Within PBEsol on r2SCAN geometries, V at an Zr site in a-ZrB2 (mean across local environments, one per site) (remark: not checked against measurements; a learned potential made the glass; sites were chosen for an easy hop of the host's atom) is found to have a vacancy-mediated migration barrier into an adjacent Zr vacancy of 1.77 eV.
Be at an Zr site in a-ZrB2 (mean across local environments, one per site) was studied in PBEsol on r2SCAN geometries (remark: not checked against measurements; a learned potential made the glass; sites were chosen for an easy hop of the host's atom), where its vacancy-mediated migration barrier into an adjacent Zr vacancy equals 0.61 eV.